Relaxed structures from a DFT study of a Ge dangling bond (backed by three Ge) near the interface of GeO2 on Ge(001)

They can include metastable forms and reference structures, such as a clean host or a free molecule. Learned potentials proposed many of the starting structures, and made any amorphous part.

A reaction's end (ClGe124H6O63, net moment 1 μB), relaxed in r2SCAN:
194
Lattice="11.3532 0 0 0 11.3532 0 0.4811 -0.3806 28.5721" pbc="T T T"
O 5.002 4.821 0.105
H 4.34 9.26 0.052
O 5.782 0.572 0.598
O 3.154 2.827 0.817
O 8.568 8.224 0.789
H 11.135 5.429 1.019
Ge 7.209 1.367 1.319
Ge 2.021 7.43 1.293
Ge 9.752 9.47 1.307
Ge 1.96 1.65 1.43
Ge 4.274 4.025 1.51
Ge 10.175 4.358 1.531
Ge 3.855 9.16 1.48
Ge 7.446 7.106 1.662
Ge 8.602 11.188 2.647
Ge 2.942 5.632 2.746
Ge 0.188 8.399 2.653
Ge 3.048 11.178 2.69
Ge 0.178 2.751 2.752
Ge 5.913 2.793 2.828
Ge 5.729 8.355 2.852
Ge 8.74 5.596 3.027
Ge 4.484 1.258 4.146
Ge 10.069 1.264 4.083
Ge 1.519 9.884 4.139
Ge 1.55 4.198 4.189
Ge 7.184 9.86 4.164
Ge 7.255 4.172 4.315
Ge 4.394 6.908 4.273
Ge 10.214 7.05 4.262
Ge 3.021 2.728 5.525
Ge 8.708 2.693 5.592
Ge 2.958 8.426 5.568
Ge 8.676 8.462 5.562
Ge 0.113 11.26 5.584
Ge 5.854 11.262 5.646
Ge 0.202 5.589 5.676
Ge 5.812 5.551 5.71
Ge 1.57 1.339 6.959
Ge 7.286 1.315 7.048
Ge 10.103 4.145 7.017
Ge 7.274 7.033 7.004
Ge 4.402 9.829 6.997
Ge 10.066 9.852 7.036
Ge 4.394 4.105 7.059
Ge 1.606 7.01 7.064
Ge 2.987 -0.083 8.378
Ge 0.182 2.744 8.425
Ge 8.675 5.587 8.4
Ge 0.145 8.417 8.437
Ge 5.844 8.434 8.422
Ge 8.678 -0.091 8.483
Ge 5.851 2.719 8.454
Ge 3.009 5.571 8.471
Ge 4.399 1.304 9.835
Ge 7.268 4.185 9.827
Ge 1.598 9.846 9.806
Ge 10.125 1.336 9.864
Ge 1.576 4.149 9.882
Ge 4.453 7.005 9.853
Ge 10.074 6.988 9.851
Ge 7.235 9.845 9.884
Ge 0.215 -0.103 11.236
Ge 8.699 2.794 11.239
Ge 3.025 8.45 11.235
Ge 5.778 -0.101 11.283
Ge 3.025 2.73 11.283
Ge 5.857 5.579 11.262
Ge 11.494 5.577 11.271
Ge 8.662 8.411 11.278
Ge 7.205 1.403 12.586
Ge 1.604 7.019 12.612
Ge 10.154 9.833 12.627
Ge 1.635 1.268 12.697
Ge 4.434 4.183 12.692
Ge 10.099 4.169 12.729
Ge 7.229 6.994 12.707
Ge 4.379 9.843 12.76
Ge 8.666 -0.034 13.86
Ge 11.577 2.69 14.057
Ge 5.847 2.778 14.126
Ge 2.986 5.618 14.056
Ge 8.664 5.62 14.131
Ge 0.246 8.417 14.07
Ge 5.751 8.36 14.146
Ge 2.966 -0.132 14.267
Ge 7.343 9.822 15.263
Ge 10.074 1.282 15.37
Ge 1.61 4.158 15.447
Ge 10.183 7.004 15.477
Ge 4.421 1.361 15.605
Ge 7.268 4.206 15.578
Ge 4.253 7.016 15.635
Ge 1.529 9.77 15.729
H 7.387 1.382 16.297
Ge 6.378 0.249 16.546
Ge 9.174 8.927 16.57
Ge 10.87 10.783 16.725
Ge 9.007 2.968 16.787
Ge 11.372 5.353 16.825
Ge 3.273 3.096 16.92
Ge 5.626 5.466 16.912
O 10.148 4.189 17.343
Ge 2.906 8.37 17.32
O 4.47 4.258 17.54
H 0.671 5.782 18.116
O 8.428 8.569 18.142
O 10.818 0.163 18.35
O 8.574 2.233 18.339
O 6.341 6.385 18.253
O 2.49 2.459 18.372
Ge 4.801 9.644 18.457
Cl 6.85 -0.051 18.689
O 2.103 7.416 18.674
O 3.884 10.943 19.257
O 10.691 7.405 19.473
O 6.68 3.82 19.564
Ge 9.186 8.299 19.688
O 1.052 9.712 19.731
Ge 8.227 3.013 19.846
Ge 6.321 7.138 19.838
O 5.372 8.6 19.787
Ge 0.961 7.976 19.894
Ge 11.017 10.766 19.906
Ge 2.557 2.913 20.06
O 3.799 4.11 20.323
O 9.546 4.062 20.285
O 1.055 3.7 20.441
O 9.628 9.824 20.444
O 7.929 7.427 20.509
Ge 5.467 4.32 20.747
Ge 3.919 0.153 20.902
O 11.408 0.712 20.966
O 2.803 1.484 21.026
O 5.646 6.032 21.027
O 8.01 1.84 21.127
Ge 10.926 3.885 21.34
O 5.537 0.609 21.39
O 1.286 7.587 21.568
O 3.447 10.182 21.928
Ge 6.556 1.825 22.106
O 10.932 5.406 22.144
O 5.847 3.426 22.202
O 10.648 2.727 22.612
O 5.67 8.378 22.613
Ge 11.168 1.065 22.657
Ge 0.444 6.717 22.847
O 9.982 -0.039 23.249
Ge 4.398 9.465 23.197
O 3.343 2.776 23.552
O 10.45 7.551 23.647
O 1.217 0.929 23.696
O 7.012 1.439 23.728
O 7.706 6.411 23.749
Ge 6.112 7.157 23.817
H 3.891 3.465 23.947
O 4.676 6.115 24.018
O 1.701 6.226 23.966
O 3.215 8.598 24.145
O 5.006 10.787 24.172
Ge 2.062 2.185 24.574
Ge 9.242 6.721 24.642
Ge 3.193 6.915 24.604
Ge 6.551 0.045 24.663
O 7.911 10.293 24.684
Ge 9.506 -0.315 24.916
O 0.981 3.516 24.886
O 10.044 5.241 25.133
O 6.026 8.23 25.214
O 10.515 9.769 25.54
H 9.488 0.935 25.769
O 2.796 1.47 25.99
Ge 11.244 4.293 25.988
O 8.747 7.635 26.067
O 6.405 0.662 26.297
O 3.1 6.706 26.339
O 1.725 10.128 26.519
Ge 7.101 8.019 26.56
O 10.381 2.99 26.798
O 11.787 7.697 26.93
Ge 11.526 9.419 26.892
Ge 2.649 0.131 27.083
O 0.874 5.075 27.218
O 6.395 6.608 27.303
Ge 1.727 6.61 27.45
O 6.911 9.457 27.541
O 4.191 10.775 27.507
Ge 5.932 10.935 27.575
O 8.117 4.346 27.652
Ge 9.353 3.219 28.213
Ge 6.949 5.402 28.447
O 10.788 9.912 28.407
O 1.76 0.666 28.494
O 8.599 1.646 28.517

A reaction's end (ClGe124H6O63, net moment 1 μB), relaxed in r2SCAN:
194
Lattice="11.3532 0 0 0 11.3532 0 0.4811 -0.3806 28.5721" pbc="T T T"
O 4.997 4.842 0.105
H 4.352 9.279 0.058
O 5.777 0.566 0.604
O 3.162 2.824 0.818
O 8.576 8.226 0.784
H 11.144 5.415 1
Ge 7.209 1.366 1.317
Ge 2.028 7.436 1.284
Ge 9.759 9.472 1.309
Ge 1.972 1.648 1.446
Ge 4.279 4.029 1.508
Ge 10.182 4.352 1.53
Ge 3.864 9.166 1.485
Ge 7.452 7.109 1.659
Ge 2.942 5.632 2.745
Ge 0.195 8.397 2.655
Ge 3.058 11.176 2.706
Ge 8.604 11.186 2.65
Ge 0.182 2.746 2.759
Ge 5.918 2.792 2.828
Ge 5.736 8.352 2.857
Ge 8.747 5.594 3.024
Ge 10.073 1.257 4.09
Ge 1.527 9.876 4.148
Ge 4.495 1.254 4.155
Ge 1.555 4.194 4.194
Ge 7.191 9.854 4.172
Ge 7.265 4.166 4.315
Ge 4.399 6.902 4.276
Ge 10.222 7.043 4.264
Ge 3.027 2.72 5.532
Ge 8.711 2.684 5.601
Ge 2.964 8.417 5.579
Ge 8.683 8.451 5.568
Ge 0.117 11.249 5.591
Ge 5.818 5.54 5.712
Ge 0.205 5.579 5.684
Ge 5.857 11.252 5.657
Ge 1.578 1.326 6.967
Ge 10.108 4.132 7.03
Ge 7.28 7.019 7.01
Ge 4.407 9.817 7.015
Ge 10.074 9.837 7.045
Ge 7.289 1.303 7.058
Ge 4.402 4.095 7.066
Ge 1.613 6.997 7.073
Ge 2.985 -0.098 8.398
Ge 0.189 2.725 8.436
Ge 8.677 5.573 8.413
Ge 0.152 8.4 8.449
Ge 5.85 8.414 8.436
Ge 8.682 -0.109 8.49
Ge 5.851 2.704 8.465
Ge 3.016 5.557 8.482
Ge 7.271 4.165 9.84
Ge 1.597 9.825 9.83
Ge 4.399 1.29 9.855
Ge 10.133 1.31 9.872
Ge 1.585 4.131 9.891
Ge 4.462 6.983 9.871
Ge 10.081 6.971 9.865
Ge 7.245 9.824 9.896
Ge 8.711 2.769 11.241
Ge 0.198 -0.138 11.265
Ge 5.784 -0.124 11.29
Ge 3.018 2.709 11.308
Ge 5.858 5.548 11.287
Ge 11.501 5.553 11.281
Ge 3.038 8.433 11.253
Ge 8.671 8.391 11.298
Ge 7.223 1.373 12.584
Ge 1.609 7 12.619
Ge 1.621 1.236 12.713
Ge 10.108 4.136 12.735
Ge 4.434 4.152 12.726
Ge 7.243 6.97 12.721
Ge 10.137 9.808 12.686
Ge 4.392 9.829 12.78
Ge 8.637 -0.052 13.922
Ge 5.868 2.723 14.126
Ge 11.561 2.652 14.083
Ge 2.979 5.601 14.076
Ge 8.687 5.588 14.134
Ge 0.257 8.38 14.101
Ge 5.795 8.368 14.162
Ge 2.991 -0.133 14.284
Ge 10.064 1.233 15.423
Ge 7.326 9.854 15.369
Ge 1.633 4.096 15.453
Ge 10.211 6.938 15.508
Ge 4.544 1.275 15.636
Ge 7.266 4.17 15.552
Ge 4.282 7.026 15.616
Ge 1.561 9.748 15.742
Ge 9.199 8.879 16.567
Ge 8.942 2.904 16.804
Ge 11.374 5.245 16.849
Ge 10.886 10.722 16.751
Ge 6.084 -0.14 16.941
Ge 3.349 3.042 16.883
Ge 5.641 5.456 16.868
Ge 2.976 8.382 17.298
O 10.12 4.094 17.35
O 4.479 4.268 17.526
H 0.672 5.618 18.155
O 6.428 6.402 18.157
O 8.536 8.571 18.188
O 10.771 0.031 18.412
O 8.395 2.247 18.367
O 2.549 2.445 18.35
Ge 4.716 9.775 18.387
O 2.198 7.309 18.573
O 3.958 -0.245 19.288
O 10.773 7.243 19.381
O 6.608 3.943 19.579
O 5.458 8.697 19.595
O 1.186 9.585 19.556
Cl 7.536 10.891 19.647
Ge 6.363 7.214 19.709
Ge 9.301 8.178 19.703
Ge 8.146 3.139 19.835
Ge 1.04 7.852 19.788
Ge 11.157 10.604 19.919
Ge 2.537 2.973 20.009
O 0.989 3.726 20.281
O 9.499 4.131 20.275
O 3.728 4.207 20.34
H 7.737 0.621 20.396
O 7.96 7.368 20.464
O 9.958 9.526 20.626
Ge 5.389 4.487 20.735
Ge 3.897 0.276 20.938
O 5.544 6.207 20.903
O 11.602 0.526 20.981
O 2.765 1.595 21.051
O 7.886 1.994 21.169
Ge 10.922 3.893 21.273
O 5.454 0.851 21.48
O 1.328 7.516 21.485
O 3.465 10.267 21.927
Ge 6.442 2.062 22.215
O 5.821 3.69 22.243
O 10.967 5.352 22.183
O 10.674 2.649 22.46
Ge 11.272 1.02 22.615
O 5.69 8.478 22.595
Ge 0.473 6.713 22.801
O 10.045 -0.026 23.227
Ge 4.417 9.55 23.199
O 3.394 2.839 23.623
O 10.482 7.555 23.602
O 1.292 0.954 23.694
O 7.72 6.477 23.698
O 6.937 1.634 23.81
Ge 6.133 7.237 23.781
O 1.734 6.269 23.936
H 3.846 3.608 23.991
O 4.694 6.193 23.971
O 3.23 8.669 24.132
O 5.013 10.879 24.174
Ge 2.078 2.231 24.596
Ge 9.258 6.754 24.604
Ge 3.212 6.981 24.578
O 7.908 10.427 24.618
Ge 6.544 0.165 24.678
O 0.934 3.525 24.84
Ge 9.526 -0.25 24.887
O 10.023 5.263 25.123
O 6.046 8.28 25.198
O 10.461 9.798 25.556
H 9.541 1.014 25.721
O 2.775 1.533 26.038
Ge 11.233 4.321 25.971
O 8.755 7.663 26.03
O 6.41 0.71 26.334
O 3.116 6.753 26.311
Ge 7.113 8.036 26.547
O 1.69 10.195 26.469
O 10.384 3.019 26.796
O 11.803 7.731 26.891
Ge 11.516 9.45 26.878
Ge 2.646 0.153 27.085
O 0.893 5.105 27.175
O 6.413 6.618 27.28
Ge 1.739 6.643 27.422
O 6.927 9.477 27.523
O 4.189 10.769 27.465
Ge 5.929 10.942 27.576
O 8.112 4.346 27.655
Ge 9.352 3.223 28.214
Ge 6.95 5.415 28.44
O 10.804 9.916 28.413
O 1.772 0.642 28.519
O 8.601 1.646 28.513

A reaction's end (ClGe124H6O63, net moment 1 μB), relaxed in r2SCAN:
194
Lattice="11.3532 0 0 0 11.3532 0 0.4811 -0.3806 28.5721" pbc="T T T"
O 4.972 4.872 0.113
H 4.317 9.314 0.065
O 5.776 0.596 0.548
O 3.147 2.835 0.821
O 8.564 8.235 0.788
H 11.127 5.435 1.008
Ge 7.197 1.367 1.309
Ge 2.025 7.433 1.321
Ge 9.745 9.479 1.32
Ge 1.971 1.648 1.453
Ge 4.265 4.039 1.511
Ge 10.168 4.37 1.54
Ge 3.849 9.176 1.496
Ge 7.439 7.117 1.659
Ge 0.179 8.402 2.666
Ge 3.044 11.182 2.728
Ge 8.579 11.187 2.656
Ge 0.167 2.75 2.753
Ge 5.902 2.792 2.823
Ge 2.933 5.63 2.767
Ge 5.72 8.355 2.861
Ge 8.727 5.604 3.034
Ge 10.051 1.264 4.088
Ge 4.481 1.263 4.166
Ge 1.535 4.193 4.201
Ge 1.504 9.882 4.159
Ge 7.168 9.857 4.18
Ge 7.242 4.17 4.316
Ge 4.383 6.908 4.286
Ge 10.201 7.053 4.275
Ge 3.005 2.723 5.54
Ge 8.687 2.687 5.602
Ge 2.94 8.419 5.586
Ge 8.658 8.458 5.579
Ge 11.443 11.256 5.596
Ge 5.796 5.542 5.718
Ge 0.183 5.583 5.688
Ge 5.837 11.255 5.665
Ge 1.549 1.331 6.971
Ge 10.082 4.136 7.028
Ge 7.253 7.023 7.016
Ge 4.378 9.821 7.018
Ge 7.267 1.306 7.064
Ge 4.377 4.099 7.074
Ge 1.586 7.002 7.082
Ge 10.046 9.846 7.053
Ge 2.953 -0.098 8.397
Ge 0.158 2.731 8.437
Ge 8.65 5.574 8.411
Ge 5.816 8.415 8.439
Ge 8.655 -0.103 8.502
Ge 5.825 2.704 8.47
Ge 2.985 5.556 8.489
Ge 11.473 8.406 8.457
Ge 7.25 4.164 9.839
Ge 1.561 9.838 9.836
Ge 4.362 1.29 9.851
Ge 10.102 1.325 9.881
Ge 1.546 4.134 9.899
Ge 4.429 6.983 9.876
Ge 10.046 6.969 9.866
Ge 7.21 9.824 9.897
Ge 2.989 8.427 11.249
Ge 5.747 -0.12 11.287
Ge 11.521 -0.114 11.274
Ge 2.973 2.7 11.305
Ge 8.692 2.789 11.26
Ge 5.837 5.543 11.278
Ge 11.453 5.549 11.292
Ge 8.625 8.378 11.296
Ge 7.185 1.385 12.574
Ge 1.554 7.002 12.623
Ge 1.562 1.272 12.747
Ge 4.401 4.142 12.697
Ge 7.228 6.93 12.733
Ge 10.092 9.812 12.655
Ge 10.079 4.148 12.784
Ge 4.348 9.821 12.761
Ge 8.592 -0.058 13.891
Ge 2.961 5.597 14.039
Ge 5.816 2.718 14.12
Ge 5.747 8.33 14.113
Ge 11.549 8.406 14.088
Ge 11.525 2.691 14.169
Ge 8.662 5.579 14.213
Ge 2.933 -0.142 14.255
Ge 7.29 9.796 15.286
Ge 9.994 1.209 15.412
Ge 1.674 4.153 15.502
Ge 4.463 1.261 15.595
Ge 7.172 4.161 15.583
Ge 4.23 7.005 15.59
Ge 10.174 7.018 15.55
Ge 1.497 9.756 15.723
O 10.09 4.122 16.319
Ge 9.136 8.942 16.602
Ge 8.891 2.897 16.769
Ge 11.337 5.281 16.829
Ge 10.849 10.753 16.757
Ge 5.83 10.964 16.799
Ge 3.349 3.028 16.904
Ge 5.578 5.468 16.889
Ge 2.819 8.277 17.257
O 4.493 4.226 17.57
Cl 7.121 0.672 18.198
O 6.271 6.503 18.165
O 8.374 8.706 18.195
H 11.441 5.233 18.337
O 10.828 0.125 18.397
O 2.571 2.376 18.353
O 1.927 7.167 18.434
Ge 4.52 9.636 18.41
O 9.099 2.765 18.513
O 3.86 11.056 19.239
O 10.566 7.268 19.421
O 6.745 4.037 19.545
O 1.059 9.485 19.463
Ge 0.879 7.768 19.73
Ge 9.15 8.29 19.699
O 5.432 8.767 19.665
Ge 6.264 7.231 19.761
Ge 8.306 3.316 19.947
Ge 11.141 10.626 19.879
Ge 2.566 2.929 20.006
O 0.958 3.571 20.241
O 3.746 4.195 20.265
O 7.86 7.44 20.491
O 9.758 9.727 20.505
O 9.523 4.374 20.645
Ge 5.421 4.423 20.676
Ge 3.971 0.235 20.892
O 5.506 6.15 20.924
O 0.464 0.37 21.013
O 2.915 1.607 21.086
O 8.023 2 21.06
O 5.611 0.696 21.284
Ge 11.014 3.826 21.388
O 1.236 7.441 21.416
O 3.524 10.239 21.895
H 7.607 10.38 21.896
Ge 6.576 1.929 22.044
O 5.822 3.516 22.117
O 10.661 2.474 22.417
O 11.485 5.046 22.488
Ge 11.377 0.904 22.61
O 5.7 8.413 22.578
Ge 0.496 6.685 22.829
O 10.196 -0.202 23.212
Ge 4.483 9.555 23.177
O 10.361 7.43 23.442
O 1.384 0.924 23.703
O 7.058 1.567 23.671
O 3.418 2.869 23.66
O 7.673 6.381 23.727
Ge 6.116 7.197 23.799
O 4.651 6.208 24.034
H 3.886 3.614 24.056
O 1.684 6.509 24.094
O 5.113 10.905 24.086
O 3.311 8.757 24.192
Ge 6.647 0.158 24.611
Ge 2.116 2.223 24.617
Ge 9.225 6.692 24.59
O 7.988 10.388 24.625
Ge 3.231 7.084 24.671
Ge 9.625 -0.328 24.863
O 0.929 3.474 24.862
O 10.041 5.251 25.156
O 6.074 8.291 25.18
O 10.505 9.706 25.575
H 9.68 0.966 25.651
Ge 11.26 4.306 25.989
O 8.761 7.636 26.002
O 2.792 1.525 26.068
O 6.476 0.712 26.266
O 3.149 6.847 26.402
Ge 7.132 8.039 26.535
O 1.711 10.159 26.497
O 10.393 3.024 26.826
Ge 11.537 9.428 26.931
O 11.791 7.709 27.026
Ge 2.679 0.123 27.085
O 0.958 5.083 27.166
O 6.418 6.627 27.269
O 4.242 10.749 27.386
Ge 1.759 6.632 27.48
O 6.958 9.482 27.508
Ge 5.974 10.959 27.515
O 8.086 4.334 27.661
Ge 9.344 3.234 28.226
Ge 6.937 5.424 28.439
O 10.788 9.944 28.433
O 1.814 0.587 28.533
O 8.619 1.648 28.529

A reaction's end (ClGe124H6O63, net moment 1 μB), relaxed in r2SCAN:
194
Lattice="11.3532 0 0 0 11.3532 0 0.4811 -0.3806 28.5721" pbc="T T T"
O 4.978 4.836 0.101
H 4.323 9.267 0.055
O 5.762 0.575 0.607
O 3.145 2.817 0.815
O 8.559 8.215 0.782
H 11.122 5.414 1.002
Ge 7.199 1.363 1.323
Ge 2.012 7.428 1.299
Ge 9.742 9.46 1.309
Ge 1.953 1.641 1.44
Ge 4.262 4.022 1.505
Ge 10.163 4.35 1.535
Ge 3.844 9.156 1.485
Ge 7.435 7.099 1.659
Ge 8.587 11.176 2.649
Ge 2.927 5.62 2.749
Ge 0.175 8.389 2.659
Ge 3.037 11.169 2.699
Ge 0.164 2.739 2.754
Ge 5.9 2.788 2.828
Ge 5.717 8.343 2.853
Ge 8.726 5.588 3.028
Ge 4.472 1.247 4.148
Ge 10.054 1.25 4.087
Ge 1.507 9.872 4.146
Ge 1.535 4.184 4.192
Ge 7.17 9.844 4.168
Ge 7.245 4.161 4.318
Ge 4.382 6.895 4.275
Ge 10.201 7.036 4.266
Ge 3.007 2.712 5.528
Ge 8.691 2.676 5.599
Ge 2.944 8.41 5.575
Ge 8.663 8.445 5.566
Ge 0.098 11.244 5.59
Ge 5.834 11.244 5.645
Ge 5.798 5.535 5.713
Ge 0.185 5.571 5.68
Ge 1.557 1.321 6.965
Ge 7.261 1.293 7.047
Ge 10.089 4.125 7.026
Ge 7.261 7.013 7.01
Ge 4.386 9.81 7.01
Ge 10.052 9.832 7.041
Ge 4.379 4.087 7.062
Ge 1.591 6.991 7.067
Ge 2.965 -0.105 8.393
Ge 0.168 2.72 8.433
Ge 8.657 5.564 8.41
Ge 5.831 8.408 8.433
Ge 11.486 8.396 8.442
Ge 8.654 -0.114 8.477
Ge 5.83 2.694 8.456
Ge 2.995 5.552 8.473
Ge 4.378 1.283 9.85
Ge 7.248 4.152 9.832
Ge 1.575 9.82 9.825
Ge 10.1 1.305 9.856
Ge 1.567 4.127 9.886
Ge 4.441 6.975 9.864
Ge 10.061 6.967 9.858
Ge 7.224 9.821 9.892
Ge 11.523 -0.132 11.244
Ge 8.686 2.76 11.235
Ge 3.025 8.432 11.243
Ge 5.76 -0.13 11.29
Ge 2.996 2.702 11.301
Ge 5.837 5.535 11.274
Ge 11.484 5.552 11.273
Ge 8.65 8.384 11.291
Ge 7.196 1.371 12.586
Ge 1.599 6.996 12.606
Ge 1.598 1.222 12.697
Ge 4.418 4.138 12.723
Ge 10.086 4.132 12.721
Ge 7.211 6.962 12.705
Ge 10.12 9.808 12.669
Ge 4.369 9.824 12.784
Ge 8.601 -0.074 13.913
Ge 5.84 2.71 14.142
Ge 11.556 2.659 14.06
Ge 2.963 5.591 14.066
Ge 8.673 5.596 14.11
Ge 0.259 8.394 14.076
Ge 5.772 8.358 14.16
Ge 2.987 -0.122 14.288
Ge 10.07 1.203 15.378
Ge 7.308 9.82 15.372
Ge 1.627 4.09 15.455
Ge 7.226 4.206 15.539
Ge 10.207 6.956 15.458
Ge 4.242 7.021 15.616
Ge 4.545 1.246 15.677
Ge 1.559 9.74 15.741
Ge 9.192 8.861 16.561
Ge 8.98 2.958 16.683
Ge 10.884 10.717 16.747
Ge 11.375 5.289 16.815
Ge 3.339 3.019 16.885
Ge 5.6 5.471 16.891
Ge 6.099 -0.223 17.001
O 10.109 4.132 17.307
Ge 2.927 8.348 17.325
O 4.491 4.227 17.523
H 0.612 5.686 18.143
O 8.534 8.384 18.14
O 6.307 6.424 18.213
O 10.815 0.115 18.376
O 8.557 2.347 18.431
O 2.527 2.442 18.357
Ge 4.672 9.715 18.387
H 8.245 1.372 18.526
O 2.156 7.318 18.647
Cl 7.535 -0.191 18.942
O 3.936 11.081 19.264
O 10.75 7.259 19.544
O 6.722 3.997 19.604
O 1.113 9.611 19.604
Ge 9.261 8.195 19.705
O 5.478 8.748 19.657
Ge 6.329 7.233 19.767
Ge 1.022 7.883 19.87
Ge 11.102 10.67 19.898
Ge 2.598 2.954 20.018
Ge 8.235 3.223 19.991
O 3.807 4.186 20.275
O 9.638 4.178 20.258
O 1.089 3.753 20.362
O 7.931 7.402 20.503
O 9.77 9.685 20.494
Ge 5.44 4.467 20.753
Ge 3.963 0.244 20.916
O 11.572 0.579 20.969
O 5.565 6.186 20.969
O 2.855 1.584 21.063
O 8.02 2.043 21.241
Ge 11.015 3.92 21.331
O 5.573 0.759 21.376
O 1.351 7.575 21.565
O 3.504 10.25 21.914
Ge 6.519 1.976 22.169
O 5.832 3.59 22.215
O 11.017 5.375 22.239
O 10.698 2.676 22.494
Ge 11.269 1.033 22.622
O 5.711 8.454 22.608
Ge 0.502 6.744 22.867
O 10.054 -0.027 23.233
Ge 4.436 9.532 23.198
O 3.386 2.85 23.621
O 10.493 7.571 23.647
O 1.304 0.951 23.679
O 7.742 6.47 23.73
O 6.959 1.585 23.791
Ge 6.154 7.229 23.809
H 3.894 3.559 24.035
O 4.718 6.186 24.016
O 1.754 6.274 23.997
O 3.251 8.662 24.142
O 5.029 10.87 24.157
Ge 2.085 2.221 24.596
Ge 9.273 6.756 24.644
Ge 3.241 6.983 24.623
O 7.928 10.398 24.634
Ge 6.562 0.135 24.68
Ge 9.54 -0.261 24.895
O 0.931 3.504 24.854
O 10.041 5.265 25.149
O 6.068 8.291 25.212
O 10.485 9.793 25.554
H 9.549 1.003 25.729
O 2.787 1.511 26.028
Ge 11.246 4.309 25.991
O 8.767 7.664 26.068
O 6.419 0.692 26.33
O 3.139 6.772 26.356
O 1.703 10.167 26.482
Ge 7.12 8.035 26.572
O 10.383 3.013 26.81
O 11.803 7.712 26.898
Ge 11.522 9.433 26.887
Ge 2.648 0.138 27.084
O 0.921 5.088 27.183
O 6.408 6.609 27.278
Ge 1.744 6.636 27.444
O 4.193 10.76 27.461
O 6.928 9.472 27.551
Ge 5.93 10.938 27.582
O 8.094 4.331 27.651
Ge 9.339 3.217 28.219
Ge 6.935 5.402 28.44
O 10.797 9.902 28.413
O 1.763 0.637 28.507
O 8.594 1.638 28.518
